Formula	Symmetry	System	Theory	Remark	Result
rutile germanium oxide	P42/mnm	N dopant on an O site, spin magnetic moments of 0 and 1 μB in charge states +3 and +2, respectively	HISS	it has rearranged away from the named sites; one charge is never the lowest (negative U); the same atoms are lower as another defect; a lower electronic state was found; one vibration describes it poorly; such barriers missed their lab check, and real ones can be far lower	classical activation energy for hole capture at charge +2, from the CC diagram 0.49 eV
beta-silicon nitride	P63/m	C-Ti pair (C_Si–Ti_Si), net magnetization 1 μB (q = -1), 0 μB (q = -2), metastable geometry for q = -2	HISS	it has rearranged away from the named sites; a lower electronic state was found; one vibration describes it poorly; such barriers missed their lab check, and real ones can be far lower	ΔE_b for electron capture, q = -1 (classical, from potential energy curves along the configuration coordinate) 0.03 eV; E_b (Marcus), electron capture, q = -1 0.04 eV; hole capture barrier from Marcus theory (initial charge state -2) 1.32 eV
alpha-quartz SiO2	P3221	S on O's site next to interstitial H, net spin 1 μB at charge 0 and 0 μB at charge -1, in a metastable form at charge 0	r2SCAN	one charge is never the lowest (negative U); from an extrapolated curve; such barriers missed their lab check, and real ones can be far lower	classical activation energy for hole capture at charge -1, from the CC diagram 1.28 eV
cubic indium sesquioxide	-	Zn-H pair (Zn_In–H_i), In site, CN = 6 (O), d_avg = 2.19 Å, M = 1 μB (q = +1), 0 μB (q = 0), metastable at q = 0	HSE06	such barriers missed their lab check, and real ones can be far lower	ΔE_b for electron capture, q = +1 (classical, from potential energy curves along the configuration coordinate) 0.17 eV
4H-SiC	P63mc	Al on Si's site next to interstitial F, on the hexagonal site of Si, net spin 1 μB at charge -1 and 0 μB at charge -2	DD-r²SCAN	one charge is never the lowest (negative U); the pair isn't bound at some charges; such barriers missed their lab check, and real ones can be far lower	ΔE_b for electron capture, q = -1 (classical, from potential energy curves along the configuration coordinate) 0.20 eV
c-silicon	-	C-Fe pair (C_Si–Fe_i), net magnetization 3 μB (q = +1), 2 μB (q = 0), metastable geometry for q = +1	HSE06	the pair isn't bound at some charges; such barriers missed their lab check, and real ones can be far lower	ΔE_b for electron capture, q = +1 (classical, from potential energy curves along the configuration coordinate) 0.25 eV; E_b (Marcus), electron capture, q = +1 0.20 eV; hole capture barrier from Marcus theory (initial charge state 0) 0.87 eV
IGZO	P2/m	N-Zn pair (N_O–Zn_Ga), cations ordered, O site, first shell of 2 Ga + 2 Zn with mean distance 1.99 Å, m_tot = 2 μB at q = +2 and 1 μB at q = +1, metastable (not lowest-energy) state at q = +1	HSE06	one charge is never the lowest (negative U); such barriers missed their lab check, and real ones can be far lower	ΔE_b for electron capture, q = +2 (classical, from potential energy curves along the configuration coordinate) 0.02 eV; E_b (Marcus), electron capture, q = +2 0.01 eV; classical activation energy for hole capture at charge +1, from the CC diagram 0.08 eV; hole capture barrier from Marcus theory (initial charge state +1) 0.04 eV
periclase (magnesia)	-	N dopant on an O site, spin magnetic moments of 1 and 0 μB in charge states +4 and +3, respectively	HSE06	it has rearranged away from the named sites; an unsure charge correction; such barriers missed their lab check, and real ones can be far lower	classical activation energy for hole capture at charge +3, from the CC diagram 0.31 eV; hole capture barrier from Marcus theory (initial charge state +3) 0.30 eV